First-principles data

Within r2SCAN+D3(BJ)-ATM, a neutral Zr-on-Cu antisite (ZrCu) in orthorhombic Zr2CuP [No. 38] (28-atom simulation cell, with respect to the elemental phases) is found to have a defect formation energy of 2.19 eV.

Within r2SCAN, a Rh atom occupying a Cu lattice site (RhCu) in delafossite copper gallium oxide (7.69% Rh doping) is found to have a lattice constant a of 2.961 Å, a lattice constant c of 17.24 Å, a mean distance from the doped site to its 2 nearest neighbours of 2.022 Å and a change in volume per atom of 0.247 %.

Within r2SCAN+D3(BJ)+SOC, the (100) surface of MgPd5Zn2 [I4/mmm] (8.2 Å film) is found to have a work function of 4.46 eV.

tetragonal AuIn8 [No. 139] was studied in HSE06, where its density of states within about 0.2 eV of the Fermi level equals 0.369 states/eV per atom.

Within PET-OMat-S+D3(BJ) (machine-learned potential), monoclinic HfTiSnSe3S3 [No. 8] is found to have a bulk modulus of 38 GPa.

Within vdW-DF, monoclinic Sc2V3O8 [No. 12] is found to have a calculated band gap of 0.00 eV.

Within optPBE-vdW, monoclinic VMoCu10 [No. 12] (remark: doubtful) is found to have a net moment of 0.14 μB/atom.

Within MACE-MPA-0 (machine-learned potential), CoPd8 [I4/mmm] is found to have a volume of 15.0 Å³/atom.

Within AM05, monoclinic CaLaO4(010) surface [No. 8] (4.0 Å thick film) (remark: doubtful: it includes the strain energy of another functional's geometry) is found to have a surface energy of 0.78 J/m2.

tetragonal silver zinc phosphate (AgZnPO4) [No. 82] was studied in HSEsol, where its calculated band gap equals 3.71 eV.

The (110) surface of Ca5Mg [P4/mmm] (5.6 Å film) was studied in rMS-RPBEl (remark: doubtful), where its density of states within about 0.2 eV of the Fermi level equals 0.945 states/eV per atom.

The (11-20) surface of BaInGe [P3m1] (4.6 Å film) was studied in HSE06, where its calculated band gap equals 0.00 eV.

Within HSE06, neutral interstitial C (C_{i}) in triclinic silica (SiO2) [No. 1] (24 atoms per supercell) is found to have a calculated gap between filled and empty levels of 3.438 eV.

Within TM, a Zn atom occupying a Ti lattice site (ZnTi) in ramsdellite titanium dioxide [No. 62] (1/8 substitution) is found to have a net spin moment of the cell of 1.998 μB and a largest spin moment on one atom of 0.520 μB.

Br substituting for Se in Cu2InBSe4 [I-4] (1 in 20) was studied in LDA (remark: doubtful), where its net spin moment of the cell equals 0.368 μB and its largest spin moment on one atom equals 0.075 μB.

trigonal RhCoNiAl3 [No. 156] was studied in LDA, where its density of states within about 0.2 eV of the Fermi level equals 0.702 states/eV per atom and its largest spin moment on one atom equals 0.000 μB.

Within PBEsol, a Zn atom occupying a Pd lattice site (ZnPd) (4-fold site) in tetragonal LaPd2Al2 [No. 129] (1/16 substitution) is found to have a density of states within about 0.4 eV of the Fermi level of 0.713 states/eV per atom.

rhombohedral BaPt3(11-20) surface [No. 166] (4.5 Å thick film) was studied in PBEsol, where its surface energy equals 1.45 J/m2.

Within PBEsol, a Sn atom occupying an Al lattice site (SnAl) (site 3 of 4) in trigonal ScHf3Al8 [No. 156] (1/24 substitution) is found to have a density of states within about 0.4 eV of the Fermi level of 0.399 states/eV per atom.

Within HSE06, a Hf atom occupying a Fe lattice site (HfFe) (site 2 of 2) in β-iron disilicide (1/16 substitution) is found to have a lattice constant a of 9.932 Å, a lattice constant b of 7.719 Å, a lattice constant c of 7.735 Å, a mean distance from the doped site to its 8 nearest neighbours of 2.606 Å and a change in volume per atom of 2.554 %.

Within AM05, SrCa3Pt [Pm-3m] is found to have a Poisson's ratio (Hill average) of 0.258.

rhombohedral Pb3Sn2STe4 [No. 160] was studied in r2SCAN, where its mean electron mass equals 0.17 m_e.

A (0001)-oriented film of hafnium disilicide (HfSi2) (around 11 Å in thickness) was studied in vdW-DF-cx, where its density of states within about 0.2 eV of the Fermi level equals 0.392 states/eV per atom.

Within TM, orthorhombic FrLi2As [No. 59] is found to have a calculated band gap of 0.42 eV.

P substituting for Se in Ni3InSnSe2 [R-3m] (1 in 8) was studied in LAK, where its density of states within about 0.4 eV of the Fermi level equals 0.448 states/eV per atom.

Within vdW-DF2, a Zr atom occupying a Pd lattice site (ZrPd) in delafossite PdCoO2 [No. 166] (1/7 substitution) is found to have a density of states within about 0.4 eV of the Fermi level of 0.298 states/eV per atom.

tetragonal Sc5Ru4Rh [No. 123] was studied in optB86b-vdW, where its density of states within about 0.2 eV of the Fermi level equals 0.793 states/eV per atom.

tetragonal BaIr2Sn2(100) surface [No. 129] (9.1 Å thick film) was studied in r2SCAN+D3(BJ)-ATM, where its surface energy equals 1.06 J/m2.

Within BEEF-vdW, the (010) surface of Sc6AsS5 [C2/m] (16.5 Å film) is found to have a calculated band gap of 0.00 eV.

monoclinic Li4Si2SeS5 [No. 8] was studied in LDA, where its hole mass (harmonic mean over directions) equals 1.384 m_e and its energy of mixing from Li2SiS3 and Li2SiSe3 in the Cmc21 structure equals 1.585 meV/atom.

Within LDA, monoclinic CuMnBiSe3(010) surface [No. 11] (7.9 Å thick film) (remark: not the ground state; doubtful: it includes the strain energy of another functional's geometry) is found to have a surface energy of 0.49 J/m2.

TaNbW2Se8 [P3m1] was studied in r2SCAN+rVV10, where its density of states within about 0.4 eV of the Fermi level equals 0.361 states/eV per atom.